First-principles data

formula & symmetry & functional & result \\
\hline
CsRbPuO3 & C2/c & r²SCAN & net moment 0.67 μB per atom \\
TaPd8 intermetallic & I4/mmm & r²SCAN & interband ε2 (0.5 eV) 67; interband ε2 (0.75 eV) 45; interband ε2 (1 eV) 35; interband ε2 (1.25 eV) 32; interband ε2 (1.5 eV) 31; interband ε2 (2 eV) 27 \\